β-gallia [C2/m], interstitial Li next to Ga-site Li (Li_i–Li_Ga), charge 0, spin 1/2, on the Ga site with 4 O at a mean 1.84 Å, about C1 symmetry, nucleus: Ga with 6 O at 1.93 to 2.06 Å, 2.0 Å from the atom with the most spin / HSE06 (remark: a lower, rearranged state exists; the isotropic part lacks core polarization) / principal ⁶⁹Ga hyperfine value (smallest in size) -62.2 MHz / principal ⁶⁹Ga hyperfine value (middle in size) -63.1 MHz / principal ⁶⁹Ga hyperfine value (largest in size) -63.3 MHz
wurtzite gallium(III) nitride [P6_3mc], N-site P next to Ga-site Fe (PN–FeGa), charge 0, spin 5/2, about C3v symmetry, nucleus: Ga with 4 N at 1.94 to 1.96 Å, 3.22 Å from the atom with the most spin, mean of 6 alike / HSE06 (remark: the isotropic part lacks core polarization) / principal ⁶⁹Ga hyperfine value (smallest in size) 6.11 MHz / principal ⁶⁹Ga hyperfine value (middle in size) 6.77 MHz / principal ⁶⁹Ga hyperfine value (largest in size) 9.34 MHz
monoclinic ZrO2 [P21/c], Ga on Zr's site next to a vacancy of O, charge +2, spin 1/2, on the O site with 3 Zr at a mean 2.09 Å, about C1 symmetry, nucleus: Ga with 5 O at 1.92 to 2.03 Å, part of the defect, 1.97 Å from the atom with the most spin / HSE06 (remark: the isotropic part lacks core polarization) / principal ⁶⁹Ga hyperfine value (smallest in size) -79.1 MHz / principal ⁶⁹Ga hyperfine value (middle in size) -80.9 MHz / principal ⁶⁹Ga hyperfine value (largest in size) -82.0 MHz
cubic gallium(III) phosphide, Ga-site Ti (TiGa), charge -1, spin 1, about Td symmetry, nucleus: Ga with 4 P at 2.33 to 2.37 Å, 3.87 Å from the atom with the most spin, mean of 12 alike / HSE06 (remark: the isotropic part lacks core polarization) / principal ⁶⁹Ga hyperfine value (smallest in size) 58.5 MHz / principal ⁶⁹Ga hyperfine value (middle in size) 58.5 MHz / principal ⁶⁹Ga hyperfine value (largest in size) 62.8 MHz
zinc-blende GaAs [F-43m], Ga on As's site next to Te on As's site, charge 0, spin 1/2, about Cs symmetry, nucleus: Ga with 4 Ga at 2.38 to 2.56 Å, part of the defect and with the most spin / HSE06 (remark: the isotropic part lacks core polarization) / principal ⁶⁹Ga hyperfine value (smallest in size) 102 MHz / principal ⁶⁹Ga hyperfine value (middle in size) -125 MHz / principal ⁶⁹Ga hyperfine value (largest in size) -128 MHz
quartz (silicon dioxide) [P3_221], Si-site Mg next to Si-site Ga (MgSi–GaSi), charge 0, spin 1/2, about C1 symmetry, nucleus: Ga with 4 O at 1.74 to 2.21 Å, part of the defect, 3.55 Å from the atom with the most spin / HSE06 (remark: the isotropic part lacks core polarization) / principal ⁶⁹Ga hyperfine value (smallest in size) 0.19 MHz / principal ⁶⁹Ga hyperfine value (middle in size) -0.80 MHz / principal ⁶⁹Ga hyperfine value (largest in size) -0.80 MHz